Formula, Space group, System, Method, DOS within ~0.4 eV of EF [states/eV per atom], E_strained − E_unstrained [meV per atom], Average in-plane stress (tensile positive) [GPa]
HfZr2Ti3N6 (hafnium zirconium titanium nitride), Cm, (001) in-plane biaxial strain of -3%, PBEsol, 0.335, 40.05, -21.34
klockmannite copper(II) selenide, P6_3/mmc, (0001) in-plane biaxial strain of -2.4%, LDA, 0.274, 17.05, -6.242